{"compound": "Σ9 (111)/(-1-15)[1-10] asymmetric tilt grain boundary in bcc W", "method": "r2SCAN meta-GGA", "remark": "not checked against measurements", "ideal work of separation referenced to relaxed pristine surfaces [J/m²]": 5.05, "work of separation of the perfect crystal along the grain boundary planes [J/m²]": 7.95}